V_O in a TiN(001)-electrode stack of amorphous HfO2, interface 1, a-HfO2 side, 7.0 Å from the electrode's surface plane, site bonded to 3 Hf, 8.6×10¹³ /cm² by DFT (r2SCAN) (remark: one site in one model) => charge state q(EF = EF,electrode) 0.00 e, number of electrons transferred from the defect to the electrode (Bader) 0.03, minimum Hf–Hf separation across the vacancy 3.13 Å
oxygen vacancy in TiN(001)/amorphous ZrO2/TiN(001) capacitor stack with 5.2 nm⁻² of additional oxygen, interface 1, a-ZrO2 side, 6.0 Å from the electrode's surface plane, site bonded to 3 Zr, 8.6×10¹³ /cm² by LAK (remark: one site in one model; the defect moves or rebonds away from this site; includes another atom's leaving its site) => charge state q(EF = EF,electrode) 2 e, number of electrons transferred from the defect to the electrode (Bader) 0.82